DFT results

Ga (010) contact to monolayer ZrS₂ by r2SCAN+rVV10 with HSE06 band edges (remark: this method failed a lab check: a barrier's change between two contacts, against spectra) => electron Schottky barrier 0.375 eV, hole Schottky barrier 1.61 eV
NbB₂ on AlAs (110) by r2SCAN with HSE06 band edges (remark: this method failed a lab check: a barrier's change between two contacts on one III–V crystal; this method failed a lab check: a barrier's change between two nitrides or other such compounds on Si or Ge) => electron Schottky barrier 0.636 eV, hole Schottky barrier 1.36 eV
Fm-3m Pt (110) contact to P-3m1 La₂O₃ (0001), fit 3 by r2SCAN+rVV10 with HSE06 band edges (remark: this method failed a lab check: a barrier's change between two metals on one substrate) => electron Schottky barrier 2.85 eV, hole Schottky barrier 2.42 eV
Fd-3m Bi2Ru2O7(111) on P63/mmc InSe(0001) by r2SCAN+rVV10 with HSE06 band edges (remark: this method failed a lab check: a barrier's change between two metals on one substrate) => electron Schottky barrier -0.305 eV, hole Schottky barrier 1.43 eV
Sb (01-12) contact to monolayer PdSe₂ by r2SCAN+rVV10 with HSE06 band edges (remark: this method failed a lab check: a barrier's change between two contacts, against spectra) => electron Schottky barrier 0.752 eV, hole Schottky barrier 1.49 eV
HfGe₂ on GaSb (001) by r2SCAN with HSE06 band edges (remark: this method failed a lab check: a barrier's change between two contacts on one III–V crystal; this method failed a lab check: a barrier's change between two nitrides or other such compounds on Si or Ge) => electron Schottky barrier 0.408 eV, hole Schottky barrier 0.129 eV
Pm-3m BaNbO₃ (110) contact to I-42d CuInSe₂ (110) by r2SCAN+rVV10 with HSE06 band edges (remark: this method failed a lab check: a barrier's change between two metals on one substrate) => electron Schottky barrier -0.667 eV, hole Schottky barrier 1.41 eV
Fm-3m ThP (100) contact to R-3m RbLuO₂ (0001) by r2SCAN+rVV10 with HSE06 band edges (remark: this method failed a lab check: a barrier's change between two metals on one substrate) => electron Schottky barrier 4.41 eV, hole Schottky barrier 0.755 eV
Ni (001)/LaAlO₃ (11−20) stack by r2SCAN+rVV10 with HSE06 band edges => electron Schottky barrier 1.57 eV
Fm-3m Pt(100) on Pm-3m KZnF3(100) by r2SCAN+rVV10 with HSE06 band edges (remark: this method failed a lab check: a barrier's change between two metals on one substrate) => electron Schottky barrier 3.62 eV, hole Schottky barrier 2.76 eV
NiSi₂ on SiGe (110) by r2SCAN with HSE06 band edges => electron Schottky barrier 0.629 eV, hole Schottky barrier 0.406 eV
Pa-3 PdAs₂ (110) contact to P4₂/nmc HfO₂ (100) by r2SCAN+rVV10 with HSE06 band edges (remark: this method failed a lab check: a barrier's change between two metals on one substrate) => electron Schottky barrier 2.54 eV, hole Schottky barrier 3.76 eV
P-62m Pd₂Si (10-10) contact to P-42₁m BaSe₃ (100) by r2SCAN+rVV10 with HSE06 band edges (remark: this method failed a lab check: a barrier's change between two metals on one substrate) => electron Schottky barrier 1.15 eV, hole Schottky barrier 0.710 eV
Fm-3m TiN(100) on C2/c Li3TaO4(001) by r2SCAN+rVV10 with HSE06 band edges (remark: this method failed a lab check: a barrier's change between two metals on one substrate) => electron Schottky barrier 1.42 eV, hole Schottky barrier 4.74 eV
P6₃/mmc Mg (0001) contact to I4/mmm BaO₂ (001) by r2SCAN+rVV10 with HSE06 band edges (remark: this method failed a lab check: a barrier's change between two metals on one substrate) => electron Schottky barrier 0.814 eV, hole Schottky barrier 3.04 eV
P-6m2 WN (0001) contact to Pc Ag₂ZnSiS₄ (010) by r2SCAN+rVV10 with HSE06 band edges (remark: this method failed a lab check: a barrier's change between two metals on one substrate) => electron Schottky barrier 0.810 eV, hole Schottky barrier 2.17 eV
Im-3m Mo (110) contact to F-43m BeTe (110) by r2SCAN+rVV10 with HSE06 band edges (remark: this method failed a lab check: a barrier's change between two metals on one substrate) => electron Schottky barrier 1.24 eV, hole Schottky barrier 1.15 eV
I4/mcm W₂B (101) contact to P6₃/m Si₃N₄ (10-10) by r2SCAN+rVV10 with HSE06 band edges (remark: this method failed a lab check: a barrier's change between two metals on one substrate) => electron Schottky barrier 3.67 eV, hole Schottky barrier 2.12 eV
P4₂/mnm TaO₂ (110) contact to P4₃2₁2 ZnP₂ (001) by r2SCAN+rVV10 with HSE06 band edges (remark: this method failed a lab check: a barrier's change between two metals on one substrate) => electron Schottky barrier 0.953 eV, hole Schottky barrier 1.17 eV
Im-3m Cs (110) contact to R-3m RbSmO₂ (0001) by r2SCAN+rVV10 with HSE06 band edges (remark: this method failed a lab check: a barrier's change between two metals on one substrate; 4f levels left out) => electron Schottky barrier 4.09 eV, hole Schottky barrier 0.794 eV
P4/mmm CoPt(101) on P21/c La2Si2O7(001) by r2SCAN+rVV10 with HSE06 band edges (remark: this method failed a lab check: a barrier's change between two metals on one substrate) => electron Schottky barrier 3.11 eV, hole Schottky barrier 3.84 eV
Cmc2₁ MoP₂ (021) contact to C2/c Y₂MoO₆ (100) by r2SCAN+rVV10 with HSE06 band edges (remark: this method failed a lab check: a barrier's change between two metals on one substrate) => electron Schottky barrier 0.484 eV, hole Schottky barrier 2.85 eV
P6₃/mmc Tm (10-10) contact to Fm-3m BaTe (100) by r2SCAN+rVV10 with HSE06 band edges (remark: this method failed a lab check: a barrier's change between two metals on one substrate; 4f levels left out) => electron Schottky barrier 0.0885 eV, hole Schottky barrier 1.96 eV
Fm-3m ThGe (100) contact to Immm LiC (112) by r2SCAN+rVV10 with HSE06 band edges (remark: this method failed a lab check: a barrier's change between two metals on one substrate) => electron Schottky barrier 0.707 eV, hole Schottky barrier 3.94 eV
Nb₂CS₂ contact to monolayer ZrSe₃ by r2SCAN+rVV10 with HSE06 band edges (remark: this method failed a lab check: a barrier's change between two contacts, against spectra) => electron Schottky barrier 0.876 eV, hole Schottky barrier 0.348 eV
Pm-3m FeCo(110) on P63/mmc WSe2(0001) by r2SCAN+rVV10 with HSE06 band edges (remark: this method failed a lab check: a barrier's change between two metals on one substrate) => electron Schottky barrier 0.612 eV, hole Schottky barrier 0.804 eV
Sb (0001)/LaScO₃ (001) stack by r2SCAN+rVV10 with HSE06 band edges => electron Schottky barrier 3.47 eV
Pm-3m VIr₃ (100) contact to Fd-3m MgIn₂S₄ (100) by r2SCAN+rVV10 with HSE06 band edges (remark: this method failed a lab check: a barrier's change between two metals on one substrate) => electron Schottky barrier 0.396 eV, hole Schottky barrier 2.33 eV
Im-3m Ta(110) on Pm-3m SrTiO3(100) by r2SCAN+rVV10 with HSE06 band edges (remark: this method failed a lab check: a barrier's change between two metals on one substrate) => electron Schottky barrier 0.175 eV, hole Schottky barrier 3.16 eV
Pt on CdSe (000-1) by r2SCAN with HSE06 band edges (remark: this method failed a lab check: a barrier's change between two contacts on one III–V crystal; this method failed a lab check: a barrier's change between two nitrides or other such compounds on Si or Ge) => electron Schottky barrier 0.0536 eV, hole Schottky barrier 1.36 eV; vs lab value: Pt on CdSe: Schottky barrier for electrons 0.37 eV (300 K, n-type, highest reported value)
Fm-3m Au (100) contact to R-3m GaGeTe (0001) by r2SCAN+rVV10 with HSE06 band edges (remark: this method failed a lab check: a barrier's change between two metals on one substrate) => electron Schottky barrier 0.405 eV, hole Schottky barrier 0.399 eV
R-3m Y₂C (10-14) contact to Fm-3m CdO (100) by r2SCAN+rVV10 with HSE06 band edges (remark: this method failed a lab check: a barrier's change between two metals on one substrate) => electron Schottky barrier -1.44 eV, hole Schottky barrier 2.32 eV